- ScRuRhGa in F-43m, No. 216: r2SCAN meta-GGA average Bader charge of Sc 1.54 e, average Bader charge of Ru -0.86 e, average Bader charge of Rh -0.99 e, average Bader charge of Ga 0.31 e